First-principles data

Crystal  Symmetry  Case  Theory  Result
zirconium platinum silicide (ZrPt2Si2)  I4/mmm  -  DFT-PBEsol  minimum optical phonon frequency ω_min at the Γ point (imaginary modes negative) -58.45 cm^-1
yttrium scandium gallium nitride (YScGaN3)  P3m1  -0.75% equibiaxial strain in (0001)  DFT-PBEsol  volume 11.5 A^3/atom
cesium gold telluride (CsAu3Te2)  P-3m1  with the lattice vectors of CsAu3Se2  HSE06@PBE  calculated smallest direct gap 2.251 eV
intermetallic CsAu  Pm-3m  [001] axis strained uniaxially by -2.4%  DFT (r2SCAN)  directional harmonic mean hole mass ⟨1/mh*⟩⁻¹ 0.177 m_e